Calculated properties

* Be-substituted InSb (F-43m, 1.56% Be occupancy on the In site, 2.3×10²⁰ cm⁻³), periodic array of neutral dopants, at the undoped r2SCAN+rVV10 lattice, no spin-orbit coupling: DFT-r2SCAN (remark: not checked against measurements) band velocity at the Fermi surface normalized to the undoped band's (corrected for the dopant array's band folding) 0.99, unfolded spectral weight at the Fermi level 99 %, contribution of beryllium orbitals to the band on the Fermi surface (FS) 0.2 %, wavefunction weight of the undoped band on the replaced atom at k_F 0.3 %
* heavily zinc-doped germanium (Fd-3m, 3.12% of sites substituted, 1.4×10²¹ cm⁻³), periodic array of neutral dopants, at the undoped r2SCAN lattice, no spin-orbit coupling, conduction band edge taken at L: TASK on r²SCAN geometries (remark: not checked against measurements; the mass is rough, as the band is strongly mixed) band velocity at the Fermi surface normalized to the undoped band's (corrected for the dopant array's band folding) 1